{"formula": "Sc2SbSe", "sg": "R-3m", "xc": "WC", "remark": "doubtful: it includes the strain energy of another functional's geometry", "energy of formation [eV/atom]": -1.33}
{"formula": "AgCo7", "sg": "Fmm2", "xc": "DFT (r2SCAN)", "remark": "doubtful: it includes the strain energy of another functional's geometry", "energy of formation [eV/atom]": 0.21}
{"formula": "GaNi3", "sg": "I4/mmm", "xc": "hybrid DFT (HSE06)", "energy of formation [eV/atom]": -0.23}
{"formula": "Hf3Si2N", "sg": "P-3m1", "xc": "PET-OMat-S (machine-learned potential)", "remark": "doubtful: it relaxed to a cell whose proportions differ from the given one's by over 8%", "energy of formation [eV/atom]": -0.81}
{"formula": "Co9Ni2FeN3", "sg": "P-3m1", "xc": "SevenNet-l3i5 (machine-learned potential)", "energy of formation [eV/atom]": 0.03}
{"formula": "CH7P7O4", "sg": "Pc", "xc": "r2SCAN+rVV10", "remark": "doubtful: it includes the strain energy of another functional's geometry", "energy of formation [eV/atom]": -0.42}
{"formula": "Sc2CI2", "sg": "P-3m1", "xc": "HSE06+D3(BJ)", "energy of formation [eV/atom]": -1.35}
{"formula": "ReTiV2S8", "sg": "Pm", "xc": "BEEF-vdW", "remark": "doubtful: it includes the strain energy of another functional's geometry", "energy of formation [eV/atom]": -0.90}
{"formula": "BiSnCuSb", "sg": "Pm", "xc": "DFT (r2SCAN)", "remark": "doubtful: it includes the strain energy of another functional's geometry", "energy of formation [eV/atom]": 0.16}
{"formula": "Ti2HfB4", "sg": "Immm", "xc": "hybrid DFT (HSE06)", "energy of formation [eV/atom]": -0.99}
{"formula": "Co4VSc3", "sg": "R-3m", "xc": "DFT (PBEsol)", "energy of formation [eV/atom]": -0.27}
{"formula": "Co10MoTi", "sg": "R-3", "xc": "DFT (r2SCAN)", "remark": "doubtful: it includes the strain energy of another functional's geometry", "energy of formation [eV/atom]": 0.07}
{"formula": "BiSnIn2Au", "sg": "P3m1", "xc": "r2SCAN+rVV10", "remark": "doubtful: it includes the strain energy of another functional's geometry", "energy of formation [eV/atom]": -0.04}
{"formula": "V2Mo2S3Te5", "sg": "P3m1", "xc": "DFT (LDA)", "remark": "doubtful: it includes the strain energy of another functional's geometry", "energy of formation [eV/atom]": -0.53}
{"formula": "Co4TaSc3", "sg": "P4/mmm", "xc": "DFT (r2SCAN)", "energy of formation [eV/atom]": -0.21}
{"formula": "Al2NiRu2", "sg": "I4mm", "xc": "DFT (PBEsol)", "energy of formation [eV/atom]": -0.41}
{"formula": "ScNaS2", "sg": "P6_3/mmc", "xc": "RPA@r2SCAN", "energy of formation [eV/atom]": -2.09}
{"formula": "TiAlNaSe4", "sg": "I-4", "xc": "DFT (r2SCAN)", "energy of formation [eV/atom]": -1.14}
{"formula": "C10H7Cl2NO3S", "sg": "P-1", "xc": "r2SCAN+D3(BJ)", "energy of formation [eV/atom]": -0.29}
{"formula": "SnPbS2", "sg": "Pmmm", "xc": "DFT (r2SCAN)", "energy of formation [eV/atom]": -0.53}
{"formula": "Al4RuIr5Ta2", "sg": "I4/mmm", "xc": "DFT (PBEsol)", "energy of formation [eV/atom]": -0.82}
{"formula": "PdPt3Si8", "sg": "Pm-3m", "xc": "DFT (r2SCAN)", "energy of formation [eV/atom]": -0.35}
{"formula": "Nb2TaTi3GeSi2", "sg": "Ima2", "xc": "DFT (PBEsol)", "energy of formation [eV/atom]": -0.67}
{"formula": "GeSiO3", "sg": "Pm-3m", "xc": "DFT (PBEsol)", "energy of formation [eV/atom]": -1.81}
{"formula": "SnZr2SSe5", "sg": "Cm", "xc": "rev-vdW-DF2", "energy of formation [eV/atom]": -1.01}
{"formula": "InAuSe2", "sg": "R-3m", "xc": "mBEEF", "energy of formation [eV/atom]": -0.14}
{"formula": "LiPd2Mn", "sg": "Fm-3m", "xc": "DFT (r2SCAN)", "energy of formation [eV/atom]": -0.47}
{"formula": "CdCu2SiSe3Te", "sg": "Cm", "xc": "MACE-MPA-0 (machine-learned potential)", "energy of formation [eV/atom]": -0.33}
{"formula": "NaIF6", "sg": "R-3m", "xc": "DFT (r2SCAN)", "energy of formation [eV/atom]": -1.88}
{"formula": "MoZr7", "sg": "P4/mmm", "xc": "hybrid DFT (HSE06)", "energy of formation [eV/atom]": 0.10}
{"formula": "CaBa2B6O12", "sg": "R-3", "xc": "hybrid DFT (HSE06)", "energy of formation [eV/atom]": -2.85}
{"formula": "La4AsSe7", "sg": "P-4m2", "xc": "SevenNet-0 (machine-learned potential)", "energy of formation [eV/atom]": -1.69}